Crystal  Symmetry  Case  experiment  Theory  Calculated electronic band gap [eV]
ordered Cs1.5Li1.5Sb  R-3m  -  -  GW (G₀W₀@PBEsol)  1.92
B4Al2PSb5  P3m1  -  -  DFT-HSE06  0.00
intermetallic Ti2Co2Cu  Immm  cell parameters taken from Ti2Co2Al  -  DFT-HSE06  0.00
rhombohedral Sb  R-3m  under biaxial strain of -1.5% in the (10-10) plane  unstrained Sb (amorphous): band gap 0.1 eV  DFT-HSE06  0.00